{"compound": "HfO₂/Ge(001) stack", "system": "Ge dangling bond (backed by two Ge and one O) with added Cl (charge 0; 0.1 Å into the amorphous HfO2 from the interface; nearest its centre are Cl at 1.1 Å, Ge at 1.1 Å and O at 2.2 Å) in a stack", "method": "PBEsol on HSE06 geometries", "remark": "atoms' shifts narrowly missed their lab check; one small model of the interface", "initial-state Ge 2p BE with the defect minus that without it, for one atom 4.0 Å from the defect center [eV]": -0.04, "initial-state O 1s BE with the defect minus that without it, for one atom 4.3 Å from the defect center [eV]": 0.01, "initial-state Hf 4f BE with the defect minus that without it, for one atom 4.3 Å from the defect center [eV]": -0.03, "initial-state O 1s BE with the defect minus that without it, for one atom 4.4 Å from the defect center [eV]": -0.01, "initial-state Ge 2p BE with the defect minus that without it, for one atom 4.5 Å from the defect center [eV]": 0.00, "initial-state Ge 2p BE with the defect minus that without it, for one atom 4.6 Å from the defect center [eV]": 0.03}
{"compound": "HfO2/SiO2 on Si0.75Ge0.25(001) strained to Si", "system": "Si vacancy with added H (charge -1; 2.6 Å into the Si0.75Ge0.25 from the Si0.75Ge0.25/SiO2 interface at the channel's upper face; nearest its centre are H at 0.6 Å, Si at 2.0 Å and Si at 2.2 Å) in a stack", "method": "PBEsol on HSE06 geometries", "remark": "atoms' shifts narrowly missed their lab check; one small model of the interface; the alloy is an ordered stand-in", "initial-state Ge 2p BE with the defect minus that without it, for one atom 4.2 Å from the defect center [eV]": -0.33, "initial-state O 1s BE with the defect minus that without it, for one atom 4.2 Å from the defect center [eV]": -0.06, "initial-state O 1s BE with the defect minus that without it, for one atom 4.3 Å from the defect center [eV]": -0.13, "initial-state Si 2p BE with the defect minus that without it, for one atom 4.4 Å from the defect center [eV]": -0.24, "initial-state O 1s BE with the defect minus that without it, for one atom 4.5 Å from the defect center [eV]": -0.18, "initial-state Si 2p BE with the defect minus that without it, for one atom 4.5 Å from the defect center [eV]": -0.38}